Calculated properties

When a freestanding sheet of AlN is calculated with r2SCAN, the electron effective mass is 0.53 m₀. When Ag2ClBr (space group P3m1) is calculated with optB88-vdW, the calculated bandgap energy is 1.06 eV. When InPO4 (space group P3121) (+4.5% shear strain between [1-100] and [11-20]) is calculated with r2SCAN, the calculated lowest direct band-gap energy E_dir is 3.877 eV. We ran GW (G₀W₀@PBE) on cubic CsPbCl3 (space group Pm-3m) and found that its calculated lowest direct band-gap energy E_dir is 3.102 eV.